Calculated properties

At the HISS level, NaGeP (P6_3mc, hexagonal) shows a theoretical min. direct gap of 2.269 eV.
At the MS-PBEl level, a V_{S}[0] center (site 1 of 2) in ordered La3AsSe0.5S1.5 (C2/m, monoclinic) (36-atom cell, from the pure elements) (remark: doubtful: it includes the strain energy of another functional's geometry) shows a ΔEf of 4.80 eV.
At the BEEF-vdW level, Ni8B3C (P422, tetragonal) shows a theoretical band gap of 0.00 eV.
According to HSE03, the (001) Ti2Au surface (I4/mmm, tetragonal) (16.7 Å film) has a theoretical band gap of 0.00 eV.